Crystal, Symmetry, Theory, Result
Ca2Pd4Sn3Bi, P-4m2, r2SCAN meta-GGA, absorption of a small sphere in water (400 to 700 nm) 33 μm²/μm³; absorption of a small sphere in water (700 to 1350 nm) 3.9 μm²/μm³
Zr6PtZn, I4/mmm, r2SCAN meta-GGA, "electrons per atom (filled shells, Zr 4d) 3.1; band centre from the Fermi level (filled shells, Zr 4d) -1.56 eV; electrons per atom (filled shells, Pt 5d) 9.0; band centre from the Fermi level (filled shells, Pt 5d) -3.89 eV; electrons per atom (filled shells, Zn 3d) 9.9; band centre from the Fermi level (filled shells, Zn 3d) -7.49 eV"
YMgCo2Ni2, Imm2, r2SCAN meta-GGA, highest NQR line (Co) 7.20 MHz; field gradient Vzz (Ni) 3.93 ×10²¹ V/m²; field gradient's asymmetry (Ni) 0.44; quadrupole coupling size (Ni) 15.4 MHz; highest NQR line (Ni) 7.95 MHz
C12H20MgN2, P-1, r2SCAN+rVV10 shifted to the HSE06 gap, refractive index at long wavelengths 1.72; electronic permittivity 2.95; refractive index at 589 nm 1.79; birefringence at long wavelengths 0.271; birefringence at 589 nm 0.341; onset of direct absorption at 1 per μm 2.62 eV
TiPt12Ga3, P4/mmm, r2SCAN meta-GGA, interband ε2 (0.5 eV) 25; interband ε2 (0.75 eV) 28; interband ε2 (1 eV) 29; interband ε2 (1.25 eV) 36; interband ε2 (1.5 eV) 30; interband ε2 (2 eV) 38
Hf3Pt3Zn2, P6_3/mcm, r2SCAN meta-GGA, nearest neighbours (Zn–Zn) 2.60 Å; nearest neighbours (Hf–Pt) 2.71 Å
barium selenate, I4_1/a, r2SCAN meta-GGA, bulk modulus 66 GPa
Ti3VIn2N2, P3m1, r2SCAN+SOC, magnetic anisotropy constant 0.092 MJ/m³; magnetic anisotropy energy 0.065 meV per magnetic atom
Cs2GeTe3, C2/m, r2SCAN+rVV10, "electrons per atom (filled shells, Cs 5p) 6.0; band centre from the valence band top (filled shells, Cs 5p) -8.23 eV; electrons per atom (filled shells, Ge 4s) 1.4; band centre from the valence band top (filled shells, Ge 4s) -9.01 eV; electrons per atom (filled shells, Ge 4p) 2.5; electrons per atom (filled shells, Te 5s) 1.8"
Ti4TaN4, I4/m, r2SCAN meta-GGA, quadrupole coupling size (Ta) 1779 MHz; highest NQR line (Ta) 381 MHz; field gradient Vzz (N) -0.79 ×10²¹ V/m²; field gradient's asymmetry (N) 0.06; quadrupole coupling size (N) 0.390 MHz; highest NQR line (N) 0.299 MHz
Sc3Ir4Ga, R-3m, r2SCAN meta-GGA, plasma frequency 0.58 eV; rms Fermi velocity 4.45 ×10⁵ m/s; resistivity times mean free path 721 ×10⁻¹⁶ Ω m²; lowest plasma frequency 0.55 eV; highest plasma frequency 0.60 eV; resistivity times mean free path along best axis 690 ×10⁻¹⁶ Ω m²
LaMgPt2Ga, I-4m2, r2SCAN meta-GGA, width of hyperbolic range 0.00 eV; mean interband ε2 from 800 to 2500 nm 44
Sr2NdPaS6, P2_1/c, r2SCAN+rVV10, formation energy -2.23 eV per atom
NiCoTe2, Ibam, r2SCAN+rVV10, plasma frequency 2.60 eV; rms Fermi velocity 3.38 ×10⁵ m/s; resistivity times mean free path 26.4 ×10⁻¹⁶ Ω m²; lowest plasma frequency 1.59 eV; highest plasma frequency 3.10 eV; resistivity times mean free path along best axis 19.3 ×10⁻¹⁶ Ω m²
La4Cu2N, C2/m, r2SCAN meta-GGA, elastic constant (C11) 66.8 GPa; elastic constant (C12) 38.8 GPa; elastic constant (C13) 38.9 GPa; elastic constant (C22) 78.7 GPa; elastic constant (C23) 45.0 GPa; elastic constant (C33) 87.1 GPa
Ra3CaF8, I4/mmm, r2SCAN shifted to the HSE06 gap, refractive index at long wavelengths 1.52; electronic permittivity 2.32; refractive index at 589 nm 1.53; birefringence at long wavelengths 0.000; birefringence at 589 nm 0.000; Abbe number 92
Ba8SrCa3W4O24, P-1, r2SCAN shifted to the HSE06 gap, refractive index at long wavelengths 2.04; electronic permittivity 4.18; refractive index at 589 nm 2.10; birefringence at long wavelengths 0.010; birefringence at 589 nm 0.011; Abbe number 28
LaNiCuSn2, P4/nmm, r2SCAN meta-GGA, permittivity at 633 nm (ε1) -4.2; permittivity at 633 nm (ε2) 16
KMnBr5, P-1, r2SCAN+U+rVV10, energy above hull 75 meV/atom; density 3.84 g/cm³
CH2N5Rb, Pnma, r2SCAN+rVV10, volume 12.2 Å³ per atom
potassium strontium orthophosphate, Pnma, r2SCAN meta-GGA, mean Bader basin volume (K) 17.2 Å³; mean Bader basin volume (Sr) 16.5 Å³; mean Bader basin volume (P) 2.8 Å³; mean Bader basin volume (O) 15.4 Å³
Ti3InB, Pm-3m, r2SCAN meta-GGA, colour CIELAB (L*) 80; colour CIELAB (a*) -5; colour CIELAB (b*) 3; colour CIELAB (C*) 5
C30H41KO6Si, R3m, r2SCAN+rVV10, volume 9.9 Å³ per atom
SrRh4Sn2, P4_2/mnm, r2SCAN meta-GGA, states at the Fermi level 0.45 per eV per atom